Within HSE06@PBE, a two-dimensional structure of W₂MoS₅Se is found to have a computed bandgap of 2.2 eV.
cubic PbSiO₃ (Pm3̄m) (+0.8% isotropic strain within the (111) plane) was studied in HSE06@PBE, where its computed bandgap equals 2.3 eV.